Calculated properties

formula & space group & case & method & remark & result & experiment \\
\hline
C13H11CdCl2NO5(10-1) slab & P2_1, no. 4 & top layer H, then H (out of HCl), CN, H (out of C2H), C2H2 (out of C2H3), 3 C, H, H (out of C2H3), 2 C (out of C2H), Cl (out of HCl) and Cl, from the bulk band edges & r2SCAN+rVV10 & - & VBM depth below vacuum 4.82 eV & - \\
ScAl3C3 & P63/mmc & Zr on Sc's site, in the growth that favours it most & r2SCAN with HSE06 band edges & - & defect formation energy at mid-gap -0.21 eV & - \\
La2PtO2(101) slab & I4/mmm, no. 139 & top layer La, then O, from the bulk band edges & DFT-HSE06 & - & VBM depth below vacuum 2.71 eV & - \\
double perovskite Ba2YBiO6 & Fm-3m & (111) surface, ending in half a plane of Bi over BaO3, from the bulk band edges & DFT-r2SCAN & - & E_vac − E_CBM 2.04 eV & - \\
RuSiP3O11 & R-3c & neutral Si vacancy, Si-rich & DFT-r2SCAN & - & formation energy before geometry optimization 14.08 eV; Δμ_tot 2.1 μ_B & - \\
BaBi2O4 & C2/m, no. 12 & O interstitial (O_{i}), under the most favorable growth conditions for the defect & r2SCAN+rVV10 with HSE06 band edges & further charges may be stable & formation energy (charge 0, Fermi level at VBM) 1.25 eV; formation energy (charge -1, Fermi level at VBM) 3.17 eV; formation energy (charge -2, Fermi level at VBM) 5.22 eV & - \\
MgMn3Ru3As4(10-11) slab & P-6m2, no. 187 & top layer Mg, then Ru and, on the other side, top layer Mn, then As & DFT-r2SCAN & - & avg. surface energy γ_s 1.15 J/m²; half the trace of the mean surface stress tensor (tensile positive) -0.4 N/m & - \\
C5H9CdClN2S3(010) slab & P-1, no. 2 & top layer S, then C, H, H and H & r2SCAN+rVV10 & - & surface energy σ 0.21 J/m² & - \\
AgPdF6(001) slab & P-1, no. 2 & top layer a half layer of Ag, then 3 F, from the bulk band edges & DFT-r2SCAN & - & E_vac − E_CBM 7.72 eV & - \\
rutile TiO2 & P42/mnm & Co on Ti's site & r2SCAN with HSE06 band edges & - & (3-/2-) level relative to the valence band maximum 3.03 eV; (3-/2-) level's depth below the conduction band minimum 0.36 eV & - \\
Mg2InSbN4 & Pmn2_1, no. 31 & In-on-Mg antisite defect (In_{Mg}) & r2SCAN with HSE06 band edges & - & (0/+) level relative to the valence band maximum 2.21 eV; (0/+) level's depth below the conduction band minimum 0.03 eV & - \\
YAG (YAG) & Ia-3d, no. 230 & Si dopant on an Al site (Si_{Al}), on the 24d position, fractional coordinates 0.38, 0, 0.25 & DD-RSH-CAM & further charges may be stable & photoluminescence linewidth at room temperature for recombination of a valence-band hole with the defect in charge state 0 0.67 eV & - \\
Na2Li(NH2)3 & P42/m & V on Li's site & DFT-HSE06 & further charges may be stable & (2+/3+) level relative to the valence band maximum 0.48 eV; (2+/3+) level's depth below the conduction band minimum 3.51 eV; (+/2+) level relative to the valence band maximum 2.61 eV; (+/2+) level's depth below the conduction band minimum 1.37 eV; (0/+) level relative to the valence band maximum 3.96 eV; (0/+) level's depth below the conduction band minimum 0.03 eV & - \\
LaCu2In(100) slab & Fm-3m, no. 225 & top layer a half layer of Cu, then LaIn & DFT-r2SCAN & - & direction-averaged surface stress (tensile positive) 1.5 N/m & - \\
Sb3AsSe6 & P21/m & (001) surface, ending in Se over Sb and Se, from the bulk band edges & DFT-HSE06 & - & VBM depth below vacuum 4.98 eV & - \\
Cu2HgGeTeSe3(11-1) slab & Cm, no. 8 & top layer a half layer of Hg, then Se & r2SCAN+rVV10 & - & avg. surface energy γ_s 0.51 J/m²; half the trace of the mean surface stress tensor (tensile positive) -0.3 N/m & - \\
SnGe3Te4(100) slab & Pmn2_1, no. 31 & top layer SnGeTe2, then Ge2Te2, from the bulk band edges & r2SCAN+rVV10 & - & E_vac − E_CBM 3.71 eV & - \\
AgAuO2 & P2_1/c, no. 14 & Ag-on-Au antisite defect (Ag_{Au}) & DFT-HSE06 & further charges may be stable & (-/0) level relative to the valence band maximum 1.32 eV; (-/0) level's depth below the conduction band minimum 0.49 eV & - \\
wurtzite beryllium oxide & - & vacancy-B pair (V_{Be}–B_{Be}) & DFT-HSE06 & some electrons of B_Be–v_Be(-5) may be the host's own; B_Be–v_Be(-5) may not be converged & defect magnetic moment μ in the q = -5 state 0 μ_B & - \\
wolframite-type zinc tungstate & - & H at an interstitial site (H_{i}) & DD-RSH-CAM & further charges may be stable & (0/+) level relative to the valence band maximum 4.52 eV; (0/+) level's depth below the conduction band minimum 0.96 eV & - \\
Y6WO12 & R-3, no. 148 & Nb dopant on a W site (Nb_{W}) & r2SCAN with HSE06 band edges & - & ZPL (e⁻ capture at q = 0) 3.55 eV; Franck-Condon shift d_FC for capture of an electron by a center of charge 0 1.19 eV; mean phonon energy ħω for electron capture at q = 0 52 meV; Huang–Rhys factor (lower bound) for electron capture in the 0 charge state 22.6; classical barrier for electron capture by multiphonon emission at a center of charge 0 1.18 eV; luminescence peak if a centre of charge 0 captures an electron radiatively 2.37 eV & - \\
triclinic bismuth nickelate(-112) slab & - & top layer 2 O, then 2 O and O, from the bulk band edges & r2SCAN+U & - & E_vac − E_CBM 5.13 eV & - \\
4H-silicon carbide & - & P dopant on a Si site (P_{Si}), crystallographic site 2a located at 0, 0, 0 & DFT-HSE06 & further charges may be stable & (0/+) level's depth below the conduction band minimum 0.05 eV & SiC (4H, P63mc): defect level below the conduction band = 60 meV (for P, donor, hexagonal site) \\
Ag2HgGeTe2Se2(001) slab & Fmm2, no. 42 & top layer a half layer of Ag, then 2 Se and, on the other side, top layer a half layer of Ag, then 2 Te & r2SCAN+rVV10 & - & avg. surface energy γ_s 0.36 J/m²; half the trace of the mean surface stress tensor (tensile positive) 0.2 N/m & - \\